1. diamond (carbon), As_{C}-Mg_{C}, charge 0, spin 1/2, about C3v symmetry, nucleus: C with 3 C at 1.48 to 1.57 Å and 1 Mg at 1.82 Å, 2.48 Å from the atom with the most spin, mean of 3 alike: DD-PBE0 on HSE06 geometries isotropic ¹³C hyperfine coupling a 46.4 MHz, axial ¹³C hyperfine coupling b (A∥ = a + 2b) 16.8 MHz, net spin on the atom (in its Voronoi cell) 0.135 electrons